Simulation summary

TASK predicts that O_i point defect near the interface of a-La2O3 on a-SiO2 (2.0 Å into the amorphous SiO2 from interface 1, bonded to 1 La + 1 O + 1 Si at charge 0, bonded to 2 Si at charge -2) (remark: one site in one model; one charge is only metastable; includes a wider rearrangement of the stack; the defect moves or rebonds away from this site; its depth differs with its charge; the same calculation in HSE06 missed its lab check) has a trap energy E_T − E_V for the -1/-2 transition, with respect to the a-La2O3 valence band of -1.09 eV.